| formula | case | functional | remark | result |
|---|---|---|---|---|
| amorphous silicon oxycarbide with 9% C and no H (modelled as Si42C10O64) | reaction Si-O + HF → Si-F + H-O of one molecule with one Si-O bond, at one 1.6 Å bond picked as typical, with the attacked Si bonded to 3 O and 1 C, and the leaving O to 2 Si at an angle of 131° to the bond, at the transition state | r2SCAN+rVV10 | the glass is a bond-switching model; the attacked bond doesn't fully break; a higher saddle may lie on the way | imaginary frequency ω_i of the unstable mode in an otherwise rigid glass 238 cm^-1; Si–O distance for the scissile bond (attacked to departing atom) 1.74 angstrom; Si(attacked)–F(molecule) distance 2.04 angstrom; distance d(F–H) between the molecule's F and the H being transferred 1.48 angstrom; distance of the transferred hydrogen atom from the leaving oxygen atom 1.03 angstrom |
| amorphous SiO2 with one OH group to six Si (modelled as Si36O75H6) | reaction Si-O + HF → Si-F + H-O of one molecule with one Si-O bond, at one 1.62 Å bond picked as typical, with the attacked Si bonded to 4 O, and the leaving O to 2 Si at an angle of 142° to the bond, at the transition state | r2SCAN+rVV10 | the glass is a bond-switching model | imaginary frequency ω_i of the unstable mode in an otherwise rigid glass 174 cm^-1; Si–O distance for the scissile bond (attacked to departing atom) 1.75 angstrom; Si(attacked)–F(molecule) distance 2.04 angstrom; distance d(F–H) between the molecule's F and the H being transferred 1.29 angstrom; distance of the transferred hydrogen atom from the leaving oxygen atom 1.08 angstrom |
| amorphous Si40O40N18C10H14 cell representing SiOCN with 11 at.% H | reaction Si-N + HF → Si-F + H-N of one molecule with one Si-N bond, at one 1.73 Å bond picked for a low transition state, with the attacked Si bonded to 3 O and 1 N, and the leaving N to 1 H and 2 Si at angles of 116° and 116° to the bond, at the transition state | r2SCAN+rVV10 | the glass is a bond-switching model; the highest of 2 saddles | imaginary frequency ω_i of the unstable mode in an otherwise rigid glass 136 cm^-1; Si–N distance for the scissile bond (attacked to departing atom) 1.86 angstrom; Si(attacked)–F(molecule) distance 2.25 angstrom; distance d(F–H) between the molecule's F and the H being transferred 1.72 angstrom; distance of the transferred hydrogen atom from the leaving nitrogen atom 1.04 angstrom |
| SiOₓ glass (x = 1.5, simulated as Si44O66) | reaction Si-O + H2O → Si-OH + H-O of one molecule with one Si-O bond, in the activated complex for reaction at Si in 4-fold O coordination, cleaving a typical 1.6 Å bond to O that links 2 Si at an angle of 156° | r2SCAN+rVV10 | the glass is a bond-switching model; the attacked bond doesn't fully break; a higher saddle may lie on the way | imaginary frequency ω_i of the unstable mode in an otherwise rigid glass 603 cm^-1; Si–O distance for the scissile bond (attacked to departing atom) 1.80 angstrom; Si(attacked)–O(molecule) distance 1.79 angstrom; distance d(O–H) between the molecule's O and the H being transferred 1.40 angstrom; distance of the transferred hydrogen atom from the leaving oxygen atom 1.10 angstrom |
| HfAl2O5 in the amorphous state | reaction Hf-O + H2O → Hf-OH + H-O of one molecule with one Hf-O bond, at one 2.07 Å bond picked for a low transition state, with the attacked Hf bonded to 7 O, and the leaving O to 2 Al and 1 Hf at angles of 103° and 104° to the bond, at the transition state | r2SCAN+rVV10 | a learned potential made the glass; other bonds change too; the attacked bond doesn't fully break | imaginary frequency ω_i of the unstable mode in an otherwise rigid glass 830 cm^-1; Hf–O distance for the scissile bond (attacked to departing atom) 2.01 angstrom; Hf(attacked)–O(molecule) distance 2.12 angstrom; distance d(O–H) between the molecule's O and the H being transferred 1.12 angstrom; distance of the transferred hydrogen atom from the leaving oxygen atom 1.32 angstrom |
| SiO2 in the amorphous state | reaction Si-O + HF → Si-F + H-O of one molecule with one Si-O bond, in the activated complex for reaction at Si in 4-fold O coordination, cleaving a typical 1.63 Å bond to O that links 2 Si at an angle of 126° | r2SCAN+rVV10 | a learned potential made the glass; the highest of 2 saddles | imaginary frequency ω_i of the unstable mode in an otherwise rigid glass 390 cm^-1; Si–O distance for the scissile bond (attacked to departing atom) 1.79 angstrom; Si(attacked)–F(molecule) distance 1.90 angstrom; distance d(F–H) between the molecule's F and the H being transferred 1.29 angstrom; distance of the transferred hydrogen atom from the leaving oxygen atom 1.10 angstrom |
| Si3N4 in the amorphous state | reaction Si-N + H2S → Si-SH + H-N of one molecule with one Si-N bond, in the activated complex for reaction at Si in 4-fold N coordination, cleaving a typical 1.65 Å bond to N that links 2 Si at an angle of 129° | r2SCAN+rVV10 | a learned potential made the glass; other bonds change too; the highest of 2 saddles; the attacked bond doesn't fully break; the search may have missed a lower form | imaginary frequency ω_i of the unstable mode in an otherwise rigid glass 206 cm^-1; Si–N distance for the scissile bond (attacked to departing atom) 1.66 angstrom; Si(attacked)–S(molecule) distance 2.18 angstrom; distance d(S–H) between the molecule's S and the H being transferred 1.33 angstrom; distance of the transferred hydrogen atom from the leaving nitrogen atom 2.75 angstrom |
| fluorosilicate glass (SiOF) with 7% F (modelled as Si36F8O68) | reaction Si-O + H2O → Si-OH + H-O of one molecule with one Si-O bond, at one 1.62 Å bond picked as typical, with the attacked Si bonded to 4 O, and the leaving O to 2 Si at an angle of 150° to the bond, at the transition state | r2SCAN+rVV10 | the glass is a bond-switching model | imaginary frequency ω_i of the unstable mode in an otherwise rigid glass 337 cm^-1; Si–O distance for the scissile bond (attacked to departing atom) 1.95 angstrom; Si(attacked)–O(molecule) distance 1.79 angstrom; distance d(O–H) between the molecule's O and the H being transferred 1.35 angstrom; distance of the transferred hydrogen atom from the leaving oxygen atom 1.09 angstrom |
| amorphous SiC:H with a hydrogen content of 42 at.% (simulation cell Si40C44H60) | reaction Si-C + H2 → Si-H + H-C of one molecule with one Si-C bond, at one 2.1 Å bond picked for a low product, with the attacked Si bonded to 4 C, and the leaving C to 4 Si at angles of 98°, 109° and 128° to the bond, at the transition state | r2SCAN+rVV10 | the glass is a bond-switching model; other bonds change too | imaginary frequency ω_i of the unstable mode in an otherwise rigid glass 983 cm^-1; Si–C distance for the scissile bond (attacked to departing atom) 2.78 angstrom; interatomic distance from the attacked Si center to the attacking H of the reacting molecule 1.74 angstrom; H···H distance (attacking atom of the molecule to transferred atom) 0.91 angstrom; distance of the transferred hydrogen atom from the leaving carbon atom 1.64 angstrom |
| SiOₓ glass (x = 1.75, simulated as Si40O70) | reaction Si-Si + H2O → Si-OH + H-Si of one molecule with one Si-Si bond, at one 2.29 Å bond picked for a low transition state and as typical, with the attacked Si bonded to 3 O and 1 Si, and the leaving Si to 3 O and 1 Si at angles of 100°, 109° and 120° to the bond, at the transition state | r2SCAN+rVV10 | the glass is a bond-switching model; other bonds change too | imaginary frequency ω_i of the unstable mode in an otherwise rigid glass 1087 cm^-1; Si···Si separation between the attacked centre and the departing atom 2.56 angstrom; Si(attacked)–O(molecule) distance 1.93 angstrom; distance d(O–H) between the molecule's O and the H being transferred 1.28 angstrom; distance of the transferred hydrogen atom from the leaving silicon atom 1.75 angstrom |
| porous carbon-doped oxide (SiCOH) with a methyl-to-silicon ratio of 2:3 (Si27C18O45H54 supercell) | reaction Si-O + NH3 → Si-NH2 + H-O of one molecule with one Si-O bond, at the saddle point for cleaving one typical 1.62 Å bond of a 152° Si–O–Si bridge, attacked Si center with 3 O and 1 C ligands, leaving O linked to 2 Si | r2SCAN+rVV10 | the glass is a bond-switching model | imaginary frequency ω_i of the unstable mode in an otherwise rigid glass 221 cm^-1; Si–O distance for the scissile bond (attacked to departing atom) 2.28 angstrom; Si(attacked)–N(molecule) distance 1.87 angstrom; distance d(N–H) between the molecule's N and the H being transferred 1.11 angstrom; distance of the transferred hydrogen atom from the leaving oxygen atom 1.43 angstrom |
| OSG (SiCOH) with one methyl group per three Si atoms (modeled as Si30C10O55H30) | reaction Si-O + HF → Si-F + H-O of one molecule with one Si-O bond, in the activated complex for reaction at Si in 4-fold O coordination, cleaving a typical 1.6 Å bond to O that links 2 Si at an angle of 164° | r2SCAN+rVV10 | the glass is a bond-switching model; the highest of 2 saddles; a higher saddle may lie on the way | imaginary frequency ω_i of the unstable mode in an otherwise rigid glass 163 cm^-1; Si–O distance for the scissile bond (attacked to departing atom) 1.76 angstrom; Si(attacked)–F(molecule) distance 1.93 angstrom; distance d(F–H) between the molecule's F and the H being transferred 1.32 angstrom; distance of the transferred hydrogen atom from the leaving oxygen atom 1.09 angstrom |